Ca2PCl (P3m1); WC (remark: doubtful); harmonic average of the effective mass of holes over crystal directions 1.186 m₀